bare W(110), tetrakis(dimethylamido)zirconium adsorbed on a full inhibitor layer of aniline (bound by aniline → C6H6N* + ½ H2; 2.0 per nm²), 1.48 nm² cell; r2SCAN+rVV10 (remark: not checked against measurements; its electronic state is in doubt); molecular adsorption energy (negative if bound) -1.02 eV
methylated a-SiO2 representing SiOCH, with surface densities of 2.8 nm⁻² for Si-CH3 and 1.4 nm⁻² for OH, bis(ethylcyclopentadienyl)ruthenium adsorbed on a full inhibitor layer of HCOOH (bound by HCOOH + OH* → CHO2* + H2O; 1.4 per nm²), less one molecule per cell,, 1.45 nm² supercell; optB88-vdW//r2SCAN+rVV10 (remark: not checked against measurements; one patch of a glass that a learned potential made; the slab may have a lower form); molecular adsorption energy (negative if bound) -0.88 eV
pristine (100) surface of TiN, RuO4 adsorbed on a full inhibitor layer of ethanethiol (bound by EtSH → C2H5S* + ½ H2; 5.0 per nm²), less one molecule per cell,, 1.78 nm² supercell; r2SCAN+rVV10 (remark: not checked against measurements); molecular adsorption energy (negative if bound) -6.78 eV
non-crystalline Al2O3 with 7.2 surface OH groups per square nanometer, dichlorobis(cyclopentadienyl)hafnium adsorbed, 1.11 nm² supercell; rev-vdW-DF2//r2SCAN+rVV10 (remark: not checked against measurements; one patch of a glass that a learned potential made; the slab has a lower form); molecular adsorption energy (negative if bound) -1.19 eV
non-crystalline HfO2 with 6.7 surface OH groups per square nanometer, RuO4 adsorbed, 1.19 nm² supercell; r2SCAN+rVV10 (remark: not checked against measurements; a structure isn't fully relaxed; one patch of a glass that a learned potential made); molecular adsorption energy (negative if bound) -0.91 eV
a-Si3N4 with 4.3 NH2/nm² and 4.3 NH/nm², bis(cyclopentadienyl)dimethylhafnium adsorbed on a full inhibitor layer of butanal (bound by butanal → C4H8O*; 0.9 per nm²), 1.16 nm² supercell; ωB97M-V//r2SCAN+rVV10 (remark: not checked against measurements; one patch of a glass that a learned potential made; the slab has a lower form); molecular adsorption energy (negative if bound) -1.01 eV
pristine Mo(110), MoO2Cl2 adsorbed on a full inhibitor layer of butanal (bound by butanal → C4H7O* + ½ H2; 5.9 per nm²), 1.54 nm² supercell; r2SCAN+rVV10 (remark: not checked against measurements; it binds more strongly between the inhibitors; the adsorbed precursor is ionized, so this holds only at about one per cell); molecular adsorption energy (negative if bound) -0.73 eV
pristine Ru(0001), RuO4 adsorbed on a full inhibitor layer of trimethoxy(propyl)silane (bound by Si(nPr)(OMe)3 → SiC6H15O3* + ½ H2; 1.9 per nm²), less one molecule per cell,, 1.57 nm² supercell; optB88-vdW//r2SCAN+rVV10 (remark: not checked against measurements; its electronic state is in doubt); molecular adsorption energy (negative if bound) -4.35 eV
bare C54-TiSi2(001), MoCl5 adsorbed on a full inhibitor layer of butylphosphonic acid (bound by BuPO3H2 → PC4H10O3* + H*; 3.8 per nm²), 1.57 nm² cell; r2SCAN+rVV10 (remark: not checked against measurements; includes a rearrangement of the surface; the adsorbed precursor is ionized, so this holds only at about one per cell; the slab has a lower form); molecular adsorption energy (negative if bound) -2.04 eV
pristine Cu(111), tricarbonyl(trimethylenemethane)ruthenium adsorbed on a full inhibitor layer of methanesulfonic acid (bound by MeSO3H → CH3SO3* + ½ H2; 5.4 per nm²), 1.48 nm² supercell; r2SCAN+rVV10 (remark: not checked against measurements; the reference layer relaxed to a lower form); molecular adsorption energy (negative if bound) -0.50 eV